Crystal  Symmetry  Case  Method  Adsorption energy of whole N2 in RPBE [eV]
TaNiSi  Pnma  (101) surface  RPBE  -0.68
Ru3Ir5  I-4m2  (114) surface  RPBE  -0.37
Sr3GaO  Pm-3m  (100) surface  RPBE  -0.29
DyGa3  Pm-3m  (111) surface  RPBE  -0.28
HfMoGe  Pnma, orthorhombic  (210) surface plane  RPBE  -1.04
full-Heusler Ni2ZrIn  -  (110) surface plane  RPBE  -0.54
Sc2CuSi3  Fmmm, orthorhombic  (111) surface plane  RPBE  -0.20
Zr10ReSb5  I422, tetragonal  (110) surface plane  RPBE  -3.17
CaFePH  P4/nmm, tetragonal  (102) surface plane  RPBE  -0.38